## RuSi [P63/mmc], at 4.5 GPa
LDA results
remark: doubtful: it includes the strain energy of another functional's geometry
enthalpy relative to the P213 structure: 287.8 meV/atom